Calculations on the (001) surface of AlTeF (Pbca, No. 61) with r²SCAN+rVV10 yield a surface energy of 0.13 J/m².
Calculations on Fe12Dy2As7 (P-6, No. 174) with r2SCAN meta-GGA yield a shear modulus of 42 GPa and a Young's modulus of 111 GPa.
Calculations on thortveitite (Sc2Si2O7) (C2/m) (carriers: holes) with a model fitted to full electron-phonon transport (PBEsol, on bands fitted to HSE06's) yield a best power factor with holes, as a mean over directions, by a model fitted to full matrix elements of 3.3 μW/(cm K²).
Calculations on the (22-1) surface of ScLaP2O2N4 (C2/c, No. 15) with r2SCAN meta-GGA yield a surface energy of 1.20 J/m².
Calculations on Rb2NaTlZn6O8 (P21) with r2SCAN meta-GGA yield a density of 5.54 g/cm³ and an energy above competing phases of 39 meV/atom.
With r2SCAN meta-GGA, we obtain for MgSeO4 (Imma) an electron mass in the lightest direction of 0.36 mₑ, an electron mass in the heaviest direction of 0.58 mₑ, an electrons' distance to the next band at their edge of 0.94 eV, an electrons' least distance to the next band, among the states near their edge of 0.88 eV, a distance from the electrons' edge to the other spin's of 0.00 eV and a hole mass in the lightest direction of 1.14 mₑ.
With r²SCAN+rVV10, we obtain for CuHg2GaTe4 (Pmn21) a net moment of 0.00 μB per atom.
Calculations on Rb2Ge2O3 (I213, No. 199) with r²SCAN+rVV10 yield a density of 4.36 g/cm³, an energy above competing phases of 54 meV/atom and a cohesive energy of 4.24 eV/atom.
With a learned potential, Reuss's bound at 300 K, on a structure that the potential relaxed and DFT didn't, we obtain for Al4RuMo2B2 (Pmmn, No. 59) a Reuss bulk modulus at 300 K by a learned potential of 194.8 GPa.
With r²SCAN+U, with HSE06's ε∞, we obtain for LiCrTe2O6 (P3, No. 143) a highest vibration at Γ, with the longitudinal shift of 864 cm⁻¹.
Calculations on AlCuLa2O6 (R-3, No. 148) with r²SCANh yield a largest atomic moment of 1.11 μB, a magnetisation of 0.00 T and a lead of parallel spins over the best other order of -14 meV per magnetic atom.
Calculations on LiMg2AuAs2 (I-42d) with HSE06 hybrid DFT yield a calculated least direct gap of 0.77 eV, a density of 5.63 g/cm³ and an energy above competing phases of 59 meV/atom.